When Co3RuO8 (Immm) is calculated with r2SCAN, the bulk modulus is 274 GPa.